compound, case, functional, remark, ΔE_ads (negative for stable adsorption) [eV], weakening of adsorption relative to the clean surface (positive if weaker) [eV]
CH3OH adsorbed on Ru(10-15) precovered with 2.2 tmm per nm², "1.35 nm² cell, tmm: trimethylenemethane", r2SCAN+rVV10//rev-vdW-DF2, the same calculation in rev-vdW-DF2 missed its lab check on clean surfaces; the layer rearranges into a lower form than its reference; the layer has a lower arrangement that the search missed; the search may have missed a lower arrangement of the layer, -0.93, 0.26
chd adsorbed on Rh(111) precovered with 6.0 Cl per nm², "1.01 nm² cell, chd: 1,3-cyclohexadiene", RPBE//rev-vdW-DF2, the same calculation in rev-vdW-DF2 missed its lab check on clean surfaces, 0.89, 1.59